DFT results

Q: What does PET-OMat-S (machine-learned potential) give for HfFeBC (P4/nmm) (remark: not the ground state)?
A: The elastic constant C44 is 97.10 GPa, the Poisson's ratio (Hill average) is 0.267, the longitudinal speed of sound in a polycrystal is 6.021 km/s, the transverse speed of sound in a polycrystal is 3.396 km/s and the elastic Debye temperature is 512.0 K.

Task: estimate the MACE-MPA-0 (machine-learned potential) result for Ta3Cu4 (I4/mmm).
Answer: elastic constant C44 76.93 GPa, Poisson's ratio (Hill average) 0.367, longitudinal speed of sound in a polycrystal 4.174 km/s, transverse speed of sound in a polycrystal 1.915 km/s and elastic Debye temperature 262.2 K

Q: What does PET-OMat-S (machine-learned potential) give for Mn4NbGa3 (I4/mmm)?
A: The elastic constant C44 is 94.77 GPa, the Poisson's ratio (Hill average) is 0.348, the longitudinal speed of sound in a polycrystal is 5.110 km/s, the transverse speed of sound in a polycrystal is 2.464 km/s and the elastic Debye temperature is 347.0 K.

Q: What does PET-MAD-S 1.6 (machine-learned potential) give for B4NP2As (P3m1)?
A: The elastic constant C44 is 115.8 GPa, the Poisson's ratio (Hill average) is 0.274, the Vickers hardness (empirical estimate) is 14.39 GPa, the longitudinal speed of sound in a polycrystal is 9.057 km/s, the transverse speed of sound in a polycrystal is 5.050 km/s and the elastic Debye temperature is 757.8 K.

Task: estimate the MACE-MPA-0 (machine-learned potential) result for Hf4NbN4 (I4/m).
Answer: elastic constant C44 109.7 GPa, Poisson's ratio (Hill average) 0.300, longitudinal speed of sound in a polycrystal 5.649 km/s, transverse speed of sound in a polycrystal 3.020 km/s and elastic Debye temperature 430.7 K

Task: estimate the SevenNet-l3i5 (machine-learned potential) result for CaOsPtSi2 (I-4m2).
Answer: elastic constant C44 45.30 GPa, Poisson's ratio (Hill average) 0.346, longitudinal speed of sound in a polycrystal 4.593 km/s, transverse speed of sound in a polycrystal 2.226 km/s and elastic Debye temperature 287.8 K

Task: estimate the SevenNet-0 (machine-learned potential) result for PtMn7 (P-6m2).
Answer: elastic constant C44 74.10 GPa, Poisson's ratio (Hill average) 0.391, longitudinal speed of sound in a polycrystal 6.194 km/s, transverse speed of sound in a polycrystal 2.619 km/s and elastic Debye temperature 388.9 K

Q: What does PET-OMat-S (machine-learned potential) give for Zr4V5 (I4/mmm)?
A: The elastic constant C44 is 11.60 GPa, the Poisson's ratio (Hill average) is 0.434, the longitudinal speed of sound in a polycrystal is 4.400 km/s, the transverse speed of sound in a polycrystal is 1.499 km/s and the elastic Debye temperature is 194.8 K.